Calculated properties

pristine Cu(111), surface Cu atom (bonded to 9 Cu, and to P of the adsorbate; 0.1 Å above the adsorbate-free surface's top heavy atom) beside intact adsorbed PF3, adsorption density 1.14 nm⁻²; RPBE ΔSCF on r2SCAN+rVV10 geometries (remark: its lab check passed, but had no case like this); Cu 2p3/2 BE (vs. EF, one-point calibration to experiment) 933.43 eV; ΔBE(Cu 2p3/2) vs. the substrate peak 0.62 eV